Computed values

Au on Zr's site in amorphous Ru50Zr50, mean over sites; RPBE on r2SCAN geometries (remark: not checked against measurements; a learned potential made the glass; only 1 site gave a value; sites were chosen for an easy hop of the host's atom); binding energy to a neighbouring Zr vacancy (positive if they attract): 0.16 eV
CH<sub>3</sub>O adlayer on the Al-terminated NiAl(100) surface, A = 1.0 nm²; r2SCAN+rVV10//rev-vdW-DF2 (remark: not checked against measurements; the surface itself rearranges; at best metastable in rev-vdW-DF2; may be far too high, as forms that rebuild the surface were set aside); mean formation energy per adsorbate (13.1 per nm², against CH4(g), H2O(g) and H2(g)): 0.30 eV
gas-phase dissociation Zr(OMe)4(OMe2) → Zr(OMe)4 + Me2O; r2SCAN-D4//ωB97X-D3(BJ) (remark: not checked against measurements); bond dissociation energy at 0 K: 0.45 eV
W(110) (clean surface), C atom (bonded to H and 2 C, and to 2 W of the surface; one of 3 alike) of intact adsorbed HfCp(NMe2)3, 0.88 nm⁻² coverage; PBEsol ΔSCF on r2SCAN+rVV10 geometries (remark: its lab check passed, but had no case like this; partly dissociated, with a bond stretched by over 18%); core-level C 1s binding energy (from the Fermi level, calibrated to one measured line): 284.36 eV
monoclinic ZrO2 [P21/c], Fe on Zr's site, charge -2, spin 2, about C1 symmetry, nucleus: O with 2 Zr at 1.99 to 2.07 Å and 1 Fe at 2.11 Å, 2.11 Å from the atom with the most spin; r2SCAN on HSE06 geometries (remark: in a test radical the isotropic part was over 25% off the all-electron value); isotropic ¹⁷O hyperfine coupling a: -10.9 MHz; axial ¹⁷O hyperfine coupling b (A∥ = a + 2b): -1.53 MHz
hydroxylated (101) surface of α-cristobalite SiO<sub>2</sub>, 4.9 OH nm⁻², all single silanols, reaction O-Zr(NMe2)3* + O3 → O-Zr(NMe2)2(NMeCH2-OOOH)* (oxidant's insertion; following O-H* + Zr(NMe2)4 → O-Zr(NMe2)3* + HNMe2; the grafted Zr is bonded to one O and one OH of the surface), surface supercell of 1.63 nm²; RPBE//r2SCAN+rVV10 (remark: not checked against measurements; the starting surface has a lower form); reaction energy (from the separated reactants to the product, at the best site found): -1.81 eV
zinc-blende ZnS, P atom occupying a S lattice site, spin-polarized, total moment 0 μB at charge state +1 and 1 μB at charge state 0; HSE06 (remark: from an extrapolated curve; such values missed their lab check); relaxation energy (charge +1, from the geometry of charge 0): 0.83 eV
otherwise bare Si(001)-2×1 surface with rebonded SB-type steps, reaction CH3* + H* → CH4(g) (recombinative desorption) at the two atoms of the upper terrace's last dimer (Si-CH3 and Si-H), surface supercell of 4.73 nm²; RPBE//r2SCAN+rVV10 (remark: not checked against measurements; its electronic state is in doubt; the steps were kept buckled, though a level form with spins is lower in some methods); reaction energy (to the adsorbed products, before desorption): 1.50 eV
GaP, Mn atom occupying a Ga lattice site, charge 0, spin 2, about C3v symmetry, nucleus: P with 4 Ga at 2.36 Å, 5.98 Å from the atom with the most spin, mean of 3 alike; DD-PBE0 on HSE06 geometries (remark: the isotropic part lacks core polarization); isotropic ³¹P hyperfine coupling a: 1.75 MHz; axial ³¹P hyperfine coupling b (A∥ = a + 2b): -2.08 MHz
P_Se in free-standing monolayer 2H-WSe<sub>2</sub> under 2% biaxial compressive strain; r2SCAN+rVV10 + SOC (remark: depends on the cell's size; a carrier spreads over the cell; such values missed their lab check); transition level above valence band (0/-1): 0.41 eV; transition level below conduction band (0/-1): 1.02 eV; transition level relative to the vacuum level (0/-1): -4.62 eV
Fe at the Ru(0001)/TiN(111) coincidence interface with Ti-terminated TiN, A = 1.01 nm² per solute, coincidence lattice of 16:13 surface meshes, azimuthal rotation 13.9°, TiN strained by 0.3% and 0.3%; RPBE (remark: the same calculation in r2SCAN missed its lab check; an idealized interface, with no sites tried inside the TiN; the conductor would break within itself first); Rice-Wang change in the work of separation per solute atom (negative if embrittling) (solute on the TiN fracture surface): 0.61 eV
monoclinic HfO2 [P21/c], N on O's site next to Y on Hf's site, charge -1, spin 1/2, on the O site with 4 Hf at a mean 2.20 Å, about C1 symmetry, nucleus: N with 3 Hf at 2.15 to 2.22 Å and 1 Y at 2.45 Å, part of the defect and with the most spin; HSE06 (remark: this charge is never the stable one); net p spin on the atom (in its PAW sphere): 0.514 electrons
wurtzite AlN [P63mc], K on Al's site, net spin 1 μB at charge -1 and 0 μB at charge -2; HISS (remark: from an extrapolated curve; such barriers missed their lab check, and real ones can be far lower); classical capture barrier from the configuration-coordinate curves (hole capture at charge -2): 0.87 eV
unmodified aluminum (111), ordered monolayer of the carboxylic acid C7HF5O2 (R-COOH → RCOO* + ½ H2, R = pentafluorophenyl), 2.9 molecules/nm², 1 per cell; optB88-vdW on rev-vdW-DF2 geometries (remark: not checked against measurements; noisy by about 0.05 eV); work function of the uncoated surface: 4.20 eV
fluorinated bixbyite In2O3(111), with 3.4 bridging F per nm², recoil ejection of F from the surface, kick 25° from the outward normal at a random open azimuth to the F atom, which has 2 F-In bonds to the surface and is outermost, 1.78 nm² cell at 0 K, one trajectory after a recoil of 6.572 eV; r2SCAN molecular dynamics; force pulling the F back (at 7.82 fs): 2.15 eV/Å; force pulling the F back (at 15.06 fs): 2.51 eV/Å; force pulling the F back (at 24.56 fs): 2.05 eV/Å; force pulling the F back (at 35.47 fs): 1.31 eV/Å; force pulling the F back (at 49.54 fs): 0.60 eV/Å; force pulling the F back (at 64.84 fs): 0.30 eV/Å
bare (111) face of Cu, one impact of a neutral 50 eV Ar atom, perpendicular impact on a slab at 0 K, lateral offsets of 0.71 and 1.90 Å from two uppermost Cu atoms, depth positive below the highest host atom and negative above; r2SCAN molecular dynamics (remark: one trajectory, not a mean); kinetic energy of the slab (at 495.5 fs): 7.98 eV
CH<sub>3</sub>CH<sub>2</sub>OH* → CH<sub>2</sub>CH<sub>2</sub>OH* + H* step on the (0001) facet of Ru precovered with 1.3 hfac per nm², 1.59 nm² cell, hfac: hexafluoroacetylacetonate; harmonic transition-state theory on RPBE//rev-vdW-DF2 (remark: any barrier to entering the layer is left out); log10 of the reaction probability per collision from the gas (300 °C, if the layer doesn't block it): -9.7
interstitial Pd in amorphous Ta<sub>75</sub>Si<sub>25</sub>, initial guess: largest voids, structure relaxed, mean across sites; RPBE on r2SCAN geometries (remark: the same calculation in r2SCAN missed its lab check; a learned potential made the glass; single hops understate the barrier to diffusion); barrier of the easiest single hop: 0.75 eV; solution energy at the easiest hop's saddle (against bulk Pd): 1.32 eV
4H-SiC [P6<sub>3</sub>mc, No. 186], Hg atom occupying a Si lattice site, 4H polytype, charge 0, spin 1, on the hexagonal site of Si, about Cs symmetry, nucleus: C with 4 Si at 1.88 to 1.90 Å, 5.49 Å from the atom with the most spin, mean of 2 alike; HSE06; principal ¹³C hyperfine value (smallest in size): 1.51 MHz; principal ¹³C hyperfine value (middle in size): 1.69 MHz; principal ¹³C hyperfine value (largest in size): 13.6 MHz; core-polarization part of the isotropic ¹³C hyperfine coupling: -4.53 MHz
GaSb, Ga vacancy defect adjacent to a B atom occupying a Ga lattice site, in the most stable geometry along its diffusion pathway; r2SCAN (remark: not checked against measurements); lowest principal value of the elastic dipole (positive if it expands the crystal) (charge -3, Fermi level at the valence band top): -15.4 eV; middle principal value of the elastic dipole (positive if it expands the crystal) (charge -3, Fermi level at the valence band top): -15.1 eV; highest principal value of the elastic dipole (positive if it expands the crystal) (charge -3, Fermi level at the valence band top): -13.1 eV
cubic Rh [Fm-3m, No. 225], under (001)[110] shear, all other stress components relaxed; r2SCAN; stiffness of the softest long-wavelength acoustic wave (at 10.5% shear strain): 66.0 GPa
a-In–Ga–Zn–O with cation ratio In:Ga:Zn = 1:3:6, Zn atom (neighbours O at 1.94, 1.98 and 1.98 Å; H at 1.62 Å; nearest metal Zn at 2.78 Å; 1.62 Å from the defect) at an O vacancy holding one H (charge -1; as H on metal; the missing O was bonded to 1 Ga and 3 Zn; nearest metals Zn at 1.7 Å, Ga at 1.8 Å, Zn at 2.1 Å, Zn at 2.1 Å and Ga at 3.4 Å); LAK on r2SCAN geometries (remark: such values missed their lab check; a learned potential made the glass; it may ionize in a larger cell; metals trap two of the electrons, and in HSE06 such forms are almost never as stable as charge +1); quadrupole coupling C_Q of ⁶⁷Zn: 13.8 MHz; field-gradient asymmetry η: 0.33
GaN, Sn atom occupying a Ga lattice site adjacent to a Ca atom occupying a Ga lattice site, charge +1, spin 1/2, about C1 symmetry, nucleus: Sn with 4 N at 2.00 to 2.05 Å, part of the defect, 4.9 Å from the atom with the most spin; HSE06; net spin on the atom (in its Voronoi cell): 0.000 electrons
ordered Hf<sub>0.5</sub>Zr<sub>0.5</sub>O<sub>2</sub> [Pc, No. 7], interstitial H adjacent to an Y atom occupying a Zr lattice site, polar orthorhombic phase, Hf and Zr in alternate (001) planes, charge +1, spin 1/2, about C1 symmetry, nucleus: Hf with 7 O at 2.09 to 2.26 Å, 2.1 Å from the atom with the most spin; PBEsol on HSE06 geometries (remark: a lower, rearranged state exists; the isotropic part lacks core polarization); isotropic ¹⁷⁷Hf hyperfine coupling a: -13.9 MHz; axial ¹⁷⁷Hf hyperfine coupling b (A∥ = a + 2b): -0.32 MHz
hafnon (HfSiO<sub>4</sub>), Ni atom occupying a Hf lattice site, spin-polarized, total moment 2 μB at charge state -2 and 1 μB at charge state -3; DD-r2SCAN (remark: the carrier changes its orbital on the way; such barriers missed their lab check, and real ones can be far lower); classical capture barrier from the configuration-coordinate curves (electron capture at charge -2): 0.05 eV; Marcus capture barrier (electron capture at charge -2): 0.04 eV
TiO<sub>2</sub> in the rutile structure with 4 V in place of Ti and 1 vacant Ti site for every 16 formula units, lowest-energy configuration found, relaxed to zero stress, space group C2, parent rutile axes with a ≤ b; r2SCAN+rVV10 (remark: not checked against measurements; functionals disagree on how polar it is; the cell is polar, so this may be a frozen ferroelectric's response; undoped rutile TiO2 comes out much too soft; includes local shifts around the defects); ionic polarization from formal charges: 4.9 μC/cm²
hexagonal WC [P-6m2, No. 187], vacancy-mediated migration of Sc, W-substitutional, in a pair with V_W, rich limits at Δμ<sub>i</sub> = 0 or zero vacancy formation energy, whichever is reached first, without other compounds; r2SCAN (remark: this method missed its lab check; may not be converged with the cell's size; diffusion in real samples may be far faster); activation energy of diffusion with equilibrium vacancies (W-rich): 9.61 eV; activation energy of diffusion with equilibrium vacancies (C-rich): 9.15 eV
reaction MoO2Br2* + Si* → MoO2Br* + SiBr* on Si-terminated Mo3Si(110) precovered with 11.8 O per nm², A = 1.35 nm²; rev-vdW-DF2 (remark: this method missed its lab check on clean surfaces' barriers; the surface itself rearranges; the layer rearranges into a higher form than its reference, and a lower one may exist; the layer has a lower arrangement that the search missed; the barrier may be too low, as DFT didn't follow the whole path; DFT didn't follow the whole path); activation barrier from the separately adsorbed reactants: 1.86 eV
amorphous Ga-Zn oxide (Ga:Zn = 5:1), Ga atom (bonded to 4 O; 3.94 Å from the defect) (the lower in coupling of 2 such) at an O vacancy (charge +2; the missing O was bonded to 3 Ga; nearest metals Ga at 2.1 Å, Ga at 2.6 Å, Ga at 2.7 Å, Ga at 2.9 Å and Ga at 3.8 Å); LAK on r2SCAN geometries (remark: such values missed their lab check; a learned potential made the glass; includes a lasting rearrangement of the glass); quadrupole coupling C_Q of ⁷¹Ga: 15.0 MHz
InP, interstitial Al, net charge +2, 1 unpaired e⁻, 1E20 defects/cc, free-carrier scattering omitted; PBEsol (partly with r2SCAN force constants) + T-matrix and Boltzmann transport (remark: the same calculation in r2SCAN missed its lab check on dopants that give free carriers; the defect's scattering is probably a little low; leaves out scattering by the defect's spin or reorientation); lattice thermal conductivity at 300 K (with only the defect's force-constant change, as if it had no mass): 23.6 W/(m K)
gaseous Co(EtCp)F, name: (ethylcyclopentadienyl)fluorocobalt; ωB97M-V//ωB97X-D3(BJ) (remark: spin-contaminated); C 2p share of the orbital emptied by vertical ionization: 83 %; Co 3d share of the orbital emptied by vertical ionization: 9 %; root-mean-square radius of the orbital emptied by vertical ionization: 1.9 Å
cubic Al<sub>3</sub>Sc [Pm-3m, No. 221], Ni randomly substituted for Al, concentration 4% on the aluminum sublattice, 2.9 per 100 sites overall; LDA on PBEsol geometries; density of states at the Fermi level: 0.33 states/(eV atom)